HSEsol predicts that Zr2SeS (#74) (remark: doubtful: it includes the strain energy of another functional's geometry) has an E_mix (ref. ZrS and ZrSe, both P4/nmm) of 20.64 meV per atom.
RPA@r2SCAN predicts that Zr4Se3S (#107) has an E_mix (ref. ZrS and ZrSe, both P4/nmm) of 22.18 meV per atom.